According to r2SCAN+rVV10 shifted to the HSE06 gap, RbKVSe2S (C2/m) has a theoretical blueshift of the absorption onset from the bandgap of 0.19 eV, a threshold energy for direct absorption of 10 per micrometer of 3.01 eV, a direct absorption coefficient at 589 nm of 0.00 per μm and an ideal PCE at 0.5 μm absorber thickness (direct transitions only) of 14.6 %.

According to DFT-r2SCAN, Y5Pt2Ge5 (C2/m) has a 4d orbital population per Y atom (occupied states) of 2.0, a mean energy of the filled yttrium 4d states measured from the Fermi level of -2.59 eV, a 5d orbital population per Pt atom (occupied states) of 9.0, a mean energy of the filled platinum 5d states measured from the Fermi level of -3.81 eV, a 4s orbital population per Ge atom (occupied states) of 1.4 and a mean energy of the filled germanium 4s states measured from the Fermi level of -8.54 eV.

At the r2SCAN+U level, AgCuF4 (I4/mcm) shows a spin polarization P at the Fermi energy of -100 %.

At the r2SCAN+rVV10 level, C8H5N5 (P-1) shows an effective mass m_n* for electrons 18° away from [1−10] of 3.9 m0, an effective mass m_n* for electrons 16° away from [11−1] of 5.3 m0 and an effective mass m_n* for electrons 5° away from [111] of 41 m0.

According to DFT-r2SCAN, Ag3Au4In2 (C2/m) has a small-sphere absorption in water over the 400–700 nm range of 22 μm²/μm³ and a small-sphere absorption in water over the 700–1350 nm range of 2.0 μm²/μm³.

According to DFT-r2SCAN, Ca3Hf2ZrAs6 (C2/m) has a Ca-3d N(E_F) per eV per Ca atom of 0.076, a Hf-5d N(E_F) per eV per Hf atom of 0.16, a Zr-4d N(E_F) per eV per Zr atom of 0.21, an As-4s N(E_F) per eV per As atom of 0.001 and an As-4p N(E_F) per eV per As atom of 0.092.

At the DFT-r2SCAN level, Mg2Rh3O8 (C2/m) shows an average Bader charge of Mg of 1.76 e, an average Bader charge of Rh of 1.61 e and an average Bader charge of O of -1.04 e.

At the DFT-r2SCAN level, Pd6Ag5As (Immm) shows a N(E_F) of 0.27 per eV per atom.